Computed values

Formula	Symmetry	System	Theory	Remark	Result
chlorine at the Σ3 (112)[1-10] symmetric tilt grain boundary in fcc rhodium	-	one impurity atom per 0.71 nm²	RPBE	only its sign in r2SCAN was checked against measurements	Rice-Wang change in the work of separation per solute atom (negative if embrittling) (solute left where the cleavage finds it) -2.64 eV
a-In-Zn-O (cation ratio In:Zn = 1:3)	-	Zn atom (bonded to 4 O at 1.92 to 2.06 Å), defect-free, melt-quenched sample 1	HSE06 on r²SCAN geometries	such values missed their lab check; a learned potential made the glass	quadrupole coupling C_Q of ⁶⁷Zn 15.0 MHz
near-interface interstitial H atom in the pseudomorphic Al0.25Ga0.75N-on-GaN(0001) stack	-	2.7 Å into the GaN from interface 1, the Ga face, (0001), of GaN against Al0.25Ga0.75N, bonded to 1 Ga + 1 N at charge +1, bonded to 3 Ga at charge -1	TASK	one site in one model; one charge is only metastable; the same calculation in HSE06 missed its lab check	transition level above valence band of GaN (+1/0) 3.37 eV
molybdenum (Mo)	Im-3m, No. 229	isotropic in-plane tensile strain, (110) orientation, out-of-plane lattice spacing optimized	r2SCAN meta-GGA	-	strain energy (at 0.8% biaxial strain) 2.7 meV/atom; strain energy (at 2% biaxial strain) 16.4 meV/atom; strain energy (at 4% biaxial strain) 61.5 meV/atom; strain energy (at 6% biaxial strain) 128.8 meV/atom; strain energy (at 8% biaxial strain) 211.3 meV/atom; strain energy (at 9.4% biaxial strain) 275.5 meV/atom
GaAs	F-43m	30° Shockley partial, Burgers vector 1/6⟨112⟩, line along ⟨110⟩, glide plane (111), core structure: glide set, with its core atoms paired along the line, dipole array with cores 19 Å apart	r2SCAN meta-GGA	not checked against measurements	shortest Ga-As bond (at the Ga core) 2.41 Å; longest Ga-As bond (at the Ga core) 2.56 Å; Ga-Ga bond length (at the Ga core) 2.48 Å
α-aluminum oxide	-	Ca replacing Al, charge state -1, free-carrier scattering neglected, directionally averaged	r²SCAN + T-matrix and Boltzmann transport	this method missed its lab check on dopants that give free carriers; the defect's scattering is probably a little low	lattice thermal conductivity at 300 K (1e17 defects/cm³) 39.5 W/(m K); lattice thermal conductivity at 300 K (1e18 defects/cm³) 39.4 W/(m K); lattice thermal conductivity at 300 K (1e19 defects/cm³) 38.2 W/(m K); lattice thermal conductivity at 300 K (1e20 defects/cm³) 31.6 W/(m K); lattice thermal conductivity at 300 K (1e21 defects/cm³) 17.9 W/(m K)
polar orthorhombic (Pca21) ZrO2 with Y on 6.25% of the cation sites and Ta on 6.25% of the cation sites	-	(001) film at -2% biaxial strain, one quasi-random Zr28Y2Ta2O64 cell, single domain, axis 1 the long one and 3 along the polarization as counted from fluorite	DFT-LDA	not checked against measurements	piezoelectric constant d33,f of a clamped film (along its normal) -3.08 pm/V
fluorinated rutile GeO2(110), with 5.6 terminal F and 5.6 bridging F per nm²	-	etch step *GeF2 + HF(g) → *GeF2-F + H (on 1 O) (HF splitting its H-F bond), at a site with one Ge that starts bonded to O at 1.84, O at 1.84, O at 1.86, O at 1.86, F at 1.92 and F at 1.92 Å, 1.07 nm² cell	rev-vdW-DF2//r²SCAN+rVV10	not checked against measurements; sensitive to the slab's thickness	adsorption energy before reaction (negative if bound) -0.26 eV
gaseous Pt(MeCp)	-	name: (methylcyclopentadienyl)platinum	PBE0-D3(BJ)//ωB97X-D3(BJ)	-	adiabatic ionization energy 6.86 eV
amorphous SiO2 with 4.1 OH per nm²	-	reaction [C4H10O3P]* + Mo(cht)(CO)3 → [C4H10O3P]Mo(cht)(CO)2* + CO (Mo(cht)(CO)3 = tricarbonyl(cycloheptatriene)molybdenum) at a full inhibitor layer of butylphosphonic acid (bound by BuPO3H2 + OH* → PC4H10O3* + H2O; 3.4 per nm²), 1.45 nm² cell, gas at 10 Pa	transition-state theory on optB88-vdW//r²SCAN+rVV10	not checked against measurements; a spectator ligand has slipped on or left its metal; an unconfirmed saddle; one patch of a glass that a learned potential made; the separated products may be too high; the slab has a lower form; with estimated vibrations	log10 of the net rate per site in s⁻¹, ignoring competing reactions (150 °C) -12.7; log10 of the net rate per site in s⁻¹, ignoring competing reactions (250 °C) -10.2; log10 of the net rate per site in s⁻¹, ignoring competing reactions (350 °C) -8.6
the gas-phase reaction WO2Br2 → WOBr2 + O	-	-	ωB97M(2)//PBE0-D3(BJ)	not checked against measurements; a ground state's spin is unsure	reaction enthalpy at 298 K 689.6 kJ/mol
dissociation of adsorbed CH3CNCH3 into adsorbed CH3NCCH2 and an adsorbed H atom on Si-terminated MnP-type RhSi(011) (axes b < a < c)	-	-	r²SCAN+rVV10//rev-vdW-DF2	the same calculation in rev-vdW-DF2 missed its lab check	activation barrier from the adsorbed reactant 1.30 eV
gaseous MoOS2	-	name: oxodisulfidomolybdenum	PBE0-D3(BJ)//ωB97X-D3(BJ)	not checked against measurements	vertical ionization energy 9.25 eV; adiabatic ionization energy (the cation is rearranged) 8.23 eV; vertical electron affinity 3.20 eV; adiabatic electron affinity 3.53 eV; anion vertical detachment energy 3.95 eV
amorphous InGaZnO4 of low density (4.75 g/cm³)	-	O atom (bonded to 3 In; 3.23 Å from the defect) at an O vacancy holding one H (charge -1; as H on metal; the missing O was bonded to 2 In, 1 Ga and 1 Zn; nearest metals Zn at 2.1 Å, Ga at 2.2 Å, In at 2.6 Å, Ga at 3.2 Å and In at 3.2 Å)	LAK on r²SCAN geometries	such values missed their lab check; a learned potential made the glass; it may ionize in a larger cell; metals trap two of the electrons, and in HSE06 such forms are almost never as stable as charge +1; includes a lasting rearrangement of the glass	quadrupole coupling C_Q of ¹⁷O 4.56 MHz
dissociation of an isolated SeO2F2 molecule into SeO2F and F⁻ upon capture of a free electron	-	-	PBE0-D3(BJ)//ωB97X-D3(BJ)	not checked against measurements	thermochemical threshold energy at 0 K 0.01 eV
bare WC(0001), ending in W	-	MoOCl4 adsorbed, 0.88 nm² cell	transition-state theory on optB88-vdW//r²SCAN+rVV10	not checked against measurements	Arrhenius activation energy of molecular desorption (250 °C) 3.53 eV; log10 of the rate constant of molecular desorption in s⁻¹ (150 °C) -25.0; log10 of the rate constant of molecular desorption in s⁻¹ (250 °C) -17.0; log10 of the rate constant of molecular desorption in s⁻¹ (350 °C) -11.5; log10 of the rate constant of molecular desorption in s⁻¹ (450 °C) -7.6